Computed values

## Al₄NAs₂Sb [I4̄], on the lattice of Ga4NAs2Sb
DFT-PBEsol results
lowest optical phonon at the zone centre (negative if imaginary): 97.36 cm⁻¹

## MgZr₂Rh [P4mm], at 6 GPa
PBEsol+DMFT results
largest lasting moment of a d shell in the paramagnet: 0.038 μB
largest instantaneous moment of a d shell: 1.125 μB
mass enhancement of the quasiparticles: 1.015

## ScInAl2N4 [C2/m]
DFT-PBEsol results
volume: 10.1 Å³/atom

## Y2ZrO5 [Cmcm]
r2SCAN+D3(BJ) results
remark: doubtful: it includes the strain energy of another functional's geometry
energy of formation: -3.76 eV/atom